Simulation summary

With rigid-ion Morse (force field), we obtain for the (110) surface plane of thortveitite (O₇Sc₂Si₂) (10.2 Å thin film) a γ_surf of 1.15 J m-2. With PBEsol, we obtain for HfSnS4 [Imma] a calculated band gap of 0.33 eV.